Calculated properties

AuAg$_3$ (C2/m), (010) surface, d$_{slab}$ = 5.7 Å
functional: DFT (PBEsol)
surface energy: 1.20 J/m²

BaAg$_2$VS$_4$ (I222), neutral point defect $\mathrm{Vac_{Ag}}$, supercell size: 32 atoms
functional: PBEsol+DMFT
largest lasting moment of a d shell in the paramagnet: 1.088 μB
largest instantaneous moment of a d shell: 1.936 μB

SrHfO$_3$ (Cmcm), point defect $\mathrm{Mg_{Sr}}$ (4-fold site), 25% Mg-doped
functional: hybrid DFT (HSE06)
lattice constant a: 8.018 Å
lattice constant b: 8.035 Å
lattice constant c: 8.125 Å
mean distance from the doped site to its 4 nearest neighbours: 2.152 Å
change in volume per atom: -4.351 %

BaAuSbTe$_3$ (P2$_1$/m), point defect $\mathrm{Bi_{Te}}$ (next to 1 Au and 2 Sb), 1-in-12 replacement
functional: DFT (r2SCAN)
remark: doubtful
computed widest gap near the Fermi level: 0.305 eV

Cr$_2$CuN (Pmmn)
functional: DFT (LDA)
remark: doubtful: it includes the strain energy of another functional's geometry
formation energy: -0.30 eV per atom

Ag2In9Pb (C2/m), far pair
functional: DFT (r2SCAN)
density of states within about 0.4 eV of the Fermi level: 0.400 states/eV per atom

Ni$_5$Cu$_6$ (C2/m)
functional: mBEEF
density of states within about 0.4 eV of the Fermi level: 1.057 states/eV per atom

MgNbCo$_2$ (P4/mmm), (110) surface, d$_{slab}$ = 4.3 Å
functional: DFT (PBEsol)
net magnetic moment: 0.00 μB per atom

WSi$_2$C$_3$ (Imm2), (010) surface, d$_{slab}$ = 19.1 Å
functional: BLYP
density of states within about 0.2 eV of the Fermi level: 0.311 states/eV per atom

ThOPo (P4/nmm)
functional: rVV10
lowest optical phonon at the zone centre (negative if imaginary): 56.22 cm⁻¹

Hf$_2$Ni$_9$Al (P4/mmm), neutral point defect $\mathrm{V_{Ni}}$ (site 4 of 4), supercell size: 48 atoms
functional: r2SCAN+rVV10
density of states within about 0.4 eV of the Fermi level: 0.633 states/eV per atom

ScTa$_2$Ga$_4$, film with its surfaces parallel to the (101) planes, ~13 Å thick, indexed on the ordered crystal's axes, outermost Ga replaced by In
functional: DFT (PBEsol)
density of states within about 0.2 eV of the Fermi level: 0.679 states/eV per atom

CuZn2Al (Pmmn)
functional: MACE-MPA-0 (machine-learned potential)
lowest optical phonon at the zone centre (negative if imaginary): 82.60 cm⁻¹

FeRhCoGa (F$\bar{4}$3m), (110) surface, d$_{slab}$ = 8.2 Å
functional: optPBE-vdW
work function: 4.91 eV

ZnCdSn2As4 (P1)
functional: MACE-MPA-0 (machine-learned potential)
elastic Debye temperature: 208.2 K

PtSnSe (Pca2$_1$), (100) surface, d$_{slab}$ = 12.5 Å
functional: hybrid DFT (HSE06)
ionization potential: 4.83 eV

Y$_6$Sb$_5$Se (C2/m), point defect $\mathrm{Si_{Sb}}$ (site 2 of 3), 1-in-15 replacement
functional: DFT (PBEsol)
density of states within about 0.4 eV of the Fermi level: 0.194 states/eV per atom

NbRh (P2/m), Ti substituting for Nb (site 1 of 2), 1 in 12
functional: BEEF-vdW
density of states within about 0.4 eV of the Fermi level: 0.872 states/eV per atom

KCuH$_2$ (C2/m), neutral point defect $\mathrm{V_{K}}$, 32-site supercell, all Δμ = 0 relative to the elemental phases
functional: DFT (LDA)
remark: doubtful: it includes the strain energy of another functional's geometry
formation energy: 1.93 eV

BeZnSe$_2$ (P$\bar{4}$m2), point defect $\mathrm{I_{Se}}$, 1-in-16 replacement
functional: SOGGA
remark: doubtful: it includes the strain energy of another functional's geometry
substitution energy: 2.38 eV

ordered HfS$_{1.5}$Te$_{0.5}$, point defect $\mathrm{As_{Te}}$ in a sheet, 1-in-6 replacement
functional: DFT (PBEsol)
remark: doubtful
work function: 5.34 eV

Ta3NbC2N2 (Pmm2)
functional: DFT (PBEsol)
volume: 11.0 Å³ per atom

Au$_4$InSb$_3$O$_8$ (R$\bar{3}$m)
functional: DFT (r2SCAN)
density: 8.754 g/cm³
mean distance to the nearest neighbour: 2.091 Å
lattice constant a: 7.061 Å
lattice constant c: 18.40 Å
mean distance from In to its 6 nearest neighbours: 2.198 Å
mean distance from Sb to its 6 nearest neighbours: 2.317 Å

Sr$_2$NiCu (P6$_3$/mmc)
functional: DFT (r2SCAN)
formation energy: -0.04 eV per atom